DFT results

According to HSE, a Hf-for-Y substitution (HfY) in Y2PdGa (Fm-3m, No. 225) (1 out of 16) has a substitution energy of 0.4 eV. According to MACE-MPA-0 (machine-learned potential), a P-for-Se substitution (PSe) (next to 4 Hg) in ordered Mg0.6Hg0.4Se (I-4m2, No. 119) (1 out of 25) has a substitution energy of 0.8 eV. At the SOGGA level, a K-for-Sr substitution (KSr) (16-fold site) in Sr5Ga9 (R-3m, No. 166) (1 out of 10) (remark: doubtful: it includes the strain energy of another functional's geometry) shows a substitution energy of 1.3 eV. At the PET-OMat-S (machine-learned potential) level, an As-for-Te substitution (AsTe) (site 1 of 2) in CdZn3S2Te2 (P3m1, No. 156) (1 out of 8) shows a substitution energy of 0.9 eV. According to HSE, a Sr-for-Ca substitution (SrCa) in ordered Ba0.5Ca0.5Te2 (P4/nbm, No. 125) (1 out of 8) (remark: doubtful: it includes the strain energy of another functional's geometry) has a substitution energy of -0.3 eV. At the GGA-PBEsol level, a Cl-for-O substitution (ClO) in La5B2N4O2 (P-1, No. 2) (1 out of 4) shows a substitution energy of 2.9 eV. At the DFT-LDA level, an Au-for-Si substitution (AuSi) in SrSiO3 (Pm-3m, No. 221) (1 out of 8) (remark: doubtful: it includes the strain energy of another functional's geometry) shows a substitution energy of 11.0 eV. At the r²SCAN level, a W-for-Nb substitution (WNb) in NbMnRh6 (P4/mmm, No. 123) (1 out of 4) shows a substitution energy of 0.9 eV. At the r²SCAN level, an Au-for-Zn substitution (AuZn) in YPdZn (P31m, No. 157) (1 out of 9) shows a substitution energy of -0.5 eV. At the HSE level, a Sb-for-Mn substitution (SbMn) in CsMnAs (P4/nmm, No. 129) (1 out of 8) (remark: doubtful: it includes the strain energy of another functional's geometry) shows a substitution energy of 1.3 eV. At the HSE level, a Zn-for-Ga substitution (ZnGa) in ZrAuGa (Pnma, No. 62) (1 out of 8) (remark: doubtful: the cell isn't fully relaxed) shows a substitution energy of 1.3 eV. According to HSE, a Bi-for-Si substitution (BiSi) in Li4Ca2MgSi2N6 (C2/m, No. 12) (1 out of 4) (remark: doubtful: it includes the strain energy of another functional's geometry) has a substitution energy of 8.1 eV. According to PET-MAD-S 1.6 (machine-learned potential), a S-for-As substitution (SAs) (site 2 of 3) in In6As5Sb (P-1, No. 2) (1 out of 10) has a substitution energy of -1.1 eV. At the PET-OMat-S (machine-learned potential) level, Ag substituting for V (12-fold site) in V5Se4 (I4/m) (1 in 15) shows a substitution energy of 2.2 eV. At the GGA-PBEsol level, a Br-for-Se substitution (BrSe) in CdZn7S7Se (P3m1, No. 156) (1 out of 4) shows a substitution energy of 0.7 eV. At the r²SCAN level, a Te-for-S substitution (TeS) (next to 4 Bi) in CsCuBi2S4 (P2_1/m, No. 11) (1 out of 16) (remark: doubtful: the cells may differ in a second way, such as a distortion that only some of them made, so their differences needn't come from the stated change) shows a substitution energy of 0.5 eV. At the GGA-PBEsol level, a Pt-for-Pd substitution (Pt_Pd) (next to 10 Pd and 2 V) in VPd8 (I4/mmm, No. 139) (1 out of 24) shows a substitution energy of -0.2 eV. At the r²SCAN level, Ca substituting for Mg in MgIn2SnAs4 (I-42m) (1 in 4) shows a substitution energy of -0.3 eV. According to r²SCAN, an Al-for-Si substitution (AlSi) (5-fold site) in La2AuCu4Si3 (C222, No. 21) (1 out of 9) has a substitution energy of 0.6 eV. At the HSE level, a Se-for-Sb substitution (SeSb) (6-fold site) in InSb-IV (Cmcm, No. 63) (1 out of 12) shows a substitution energy of -0.8 eV. At the r²SCAN level, a Ta-for-Ti substitution (TaTi) in TiPtGa (P6_3/mmc, No. 194) (1 out of 12) shows a substitution energy of 0.9 eV. At the r2SCAN+D3(BJ)+SOC level, an As-for-Sb substitution (AsSb) (site 2 of 2) in In3GaP2Sb2 (P1, No. 1) (1 out of 8) (remark: doubtful: it includes the strain energy of another functional's geometry) shows a substitution energy of -0.4 eV. At the HSE level, a C-for-N substitution (CN) in Ti2InN (R3m, No. 160) (1 out of 7) shows a substitution energy of 1.2 eV. According to BEEF-vdW, an In-for-Ni substitution (InNi) in CaF2-type NiSi2 (1 out of 16) has a substitution energy of 4.6 eV. According to HSE, Bi substituting for Cu in stannite Cu2ZnGeS4 (I-42m) (1 in 10) (remark: doubtful: it includes the strain energy of another functional's geometry) has a substitution energy of 4.5 eV. At the HSE level, an Ag-for-Hg substitution (AgHg) in CdHgZnS3 (P2_1, No. 4) (1 out of 6) (remark: doubtful: it includes the strain energy of another functional's geometry) shows a substitution energy of 1.5 eV. At the MACE-MPA-0 (machine-learned potential) level, an Y-for-La substitution (YLa) in La3HfSb5 (P6_3/mcm, No. 193) (1 out of 12) shows a substitution energy of 0.7 eV. At the r²SCAN level, a Co-for-Cu substitution (CoCu) in Ti4Rh5Cu (P4/mmm, No. 123) (1 out of 4) (remark: doubtful) shows a substitution energy of 0.6 eV. At the WC level, a Sc-for-Zn substitution (ScZn) in ZnTe (1 out of 16) (remark: doubtful: it includes the strain energy of another functional's geometry) shows a substitution energy of -0.4 eV. According to GGA-PBEsol, a Rh-for-Nb substitution (RhNb) in monoclinic YNbO4 (1 out of 4) has a substitution energy of 8.9 eV. At the optPBE-vdW level, a Br-for-Te substitution (BrTe) (site 2 of 2) in TaTe2H (R3m, No. 160) (1 out of 32) (remark: doubtful) shows a substitution energy of 0.4 eV. At the GGA-PBEsol level, a Bi-for-P substitution (BiP) in CdSnPAs (P1, No. 1) (1 out of 10) shows a substitution energy of 0.7 eV.